4H-SiC, Mo(Si), neutral defects on silicon k sites in 4H, 2 unpaired spins each, orientationally averaged
functional: r2SCAN + T-matrix and Boltzmann transport
remark: this method missed its lab check; leaves out scattering by the defect's spin or reorientation; rough, as it's largely extrapolated to long waves
lattice thermal conductivity at 300 K (1e21 defects/cm³): 62.6 W/(m K)